{"formula": "C5 Ge1 Pb4", "sg": "#160", "xc": "optB88-vdW", "DOS within ~0.2 eV of EF [states/eV per atom]": 0.420}